According to DFT-r2SCAN, the Fe-Ru compound FeRu2 in Cmcm has a formation energy of 0.05 eV/atom.